Simulation summary

We ran MS2 on MgSc$_2$Se [R$\bar{3}$m] and found that its DOS within ~0.2 eV of E$_F$ is 0.753 states/eV per atom and its Fermi velocity averaged over the Fermi surface is 3.412 10⁵ m/s. We ran hybrid DFT (HSE06) on ZnGe$_4$O$_9$ [C2] and found that its theoretical smallest direct gap is 4.115 eV. When Sn$_2$Ge$_7$Si [Imm2] is calculated with SCAN (remark: doubtful: it includes the strain energy of another functional's geometry), the ΔH$_f$ is 0.06 eV/atom. When Nb$_2$Pd$_3$ [Immm] (-1.5% uniaxial deformation along [010]) is calculated with r2SCAN+SOC, the DOS within ~0.2 eV of E$_F$ is 0.685 states/eV per atom, the strain energy per atom is 1.692 meV per atom and the σ$_{uniaxial}$ (tensile > 0) is -2.418 GPa. We ran DFT (r2SCAN) on Sr$_4$GeS$_5$ [I4] (under an applied pressure of 4 GPa) and found that its lowest Γ-point phonon frequency excluding acoustic modes (imaginary reported as negative) is 40.09 1/cm. When β-Cu2HgI4 [I-42m] (+3% uniaxial strain along [001], other dimensions held) is calculated with MACE-MPA-0+D3(BJ) (machine-learned potential), the lowest Γ-point phonon frequency excluding acoustic modes (imaginary reported as negative) is 32.44 1/cm. We ran DFT (r2SCAN) on CaHOF [R3m] (-0.8% biaxial strain in the (0001) plane) and found that its theoretical smallest direct gap is 5.628 eV. We ran DFT (LDA) on MnCr$_7$ [I4/mmm] (remark: doubtful: the run may have ended in a false, metastable or unconverged electronic or spin state) and found that its magnetic moment is 0.00 μB per atom.